r2SCAN run on Sc8Ru2In in Imm2 finished: main component V_zz of the EFG tensor at Ru = 8.06 ×10²¹ V/m², quadrupole asymmetry parameter for ruthenium = 0.89, absolute value of the nuclear quadrupole coupling constant of ruthenium = 89.7 MHz, highest-frequency Ru NQR line = 24.1 MHz, main component V_zz of the EFG tensor at In = -4.48 ×10²¹ V/m², quadrupole asymmetry parameter for indium = 0.80
r2SCAN run on Ba2Mg(BO3)2 in R-3m finished: main component V_zz of the EFG tensor at Ba = 18.4 ×10²¹ V/m², quadrupole asymmetry parameter for barium = 0.00, absolute value of the nuclear quadrupole coupling constant of barium = 105 MHz, highest-frequency Ba NQR line = 52.4 MHz, main component V_zz of the EFG tensor at Mg = 0.24 ×10²¹ V/m², quadrupole asymmetry parameter for magnesium = 0.00
r2SCAN+rVV10 run on K3YAc2S6 in C2/m finished: main component V_zz of the EFG tensor at Y = 1.25 ×10²¹ V/m², quadrupole asymmetry parameter for yttrium = 0.26, main component V_zz of the EFG tensor at Ac = 16.1 ×10²¹ V/m², quadrupole asymmetry parameter for actinium = 0.03
r2SCAN run on Y3HfAl8 in P3m1 finished: main component V_zz of the EFG tensor at Hf = -2.43 ×10²¹ V/m², quadrupole asymmetry parameter for hafnium = 0.00, absolute value of the nuclear quadrupole coupling constant of hafnium = 198 MHz, highest-frequency Hf NQR line = 42.5 MHz